First-principles data

According to DFT (r2SCAN), a neutral Ga-on-As antisite (site 2 of 8) in In3GaAl4As8 (space group Cm) (32-atom cell) (remark: doubtful) has a total magnetization of the cell of 0.222 μ_B and a largest local spin magnetic moment μ_spin of 0.028 μ_B.

At the SCAN+rVV10 level, Ta at the Al position (13-fold site) in Al2Fe3Si3 (space group P-1, #2) (on 1 of 8 sublattice sites) (remark: doubtful) shows a total magnetization of the cell of 2 μ_B and a largest local spin magnetic moment μ_spin of 1.161 μ_B.